Computed values

HSE06 predicts that a C dangling bond (backed by three Si) near the interface of SiO2 on the polar faces of 4H-SiC (0.8 Å into the 4H-SiC from interface 2, the C face, (000-1), of 4H-SiC against SiO2, total charge -1, reaction: C-H → bare C + H in a nearby bond) (remark: one path at one site in one model; the bonds that change differ from those named; this method missed its lab check) has an energy of the initial state relative to the neutral passivated site alone and an electron at the conduction edge of 4H-SiC of 0.30 eV, an energy of the transition state relative to the neutral passivated site alone and an electron at the conduction edge of 4H-SiC of 3.24 eV and an energy of the final state relative to the neutral passivated site alone and an electron at the conduction edge of 4H-SiC of 1.01 eV.